{"formula": "Ge₃Pb₃C₂", "sg": "Cm", "xc": "PET-OMat-S (machine-learned potential)", "formation enthalpy [eV/atom]": 0.69}
{"formula": "GaAl₃P₂As₂", "sg": "Pmm2", "case": "at 1.5 gigapascals", "xc": "rVV10", "theoretical smallest direct gap [eV]": 1.436}
{"formula": "BaAl₂PbO₆", "sg": "R3̄", "xc": "MACE-MPA-0 (machine-learned potential)", "V/N [A^3/atom]": 15.4}
{"formula": "ordered Ge₀.₅Si₄.₅C", "sg": "Pmm2", "xc": "LDA", "DOS within ~0.4 eV of EF [states/eV per atom]": 0.069}
{"formula": "ordered Cd₀.₂₅Zn₀.₇₅S", "sg": "P4̄m2", "xc": "PET-MAD-S 1.6 (machine-learned potential)", "V/N [A^3/atom]": 20.9}
{"formula": "ordered Nb₀.₇₅Ta₀.₂₅Mo", "sg": "P4/mmm", "xc": "r2SCAN+rVV10", "V/N [A^3/atom]": 16.5}
{"formula": "Ba₄N₂HCl", "sg": "R3̄m", "xc": "HSE06", "CBM effective mass [m0]": 0.75}
{"formula": "LaPdAs", "sg": "I41md", "xc": "SevenNet-l3i5 (machine-learned potential)", "bulk modulus [GPa]": 90}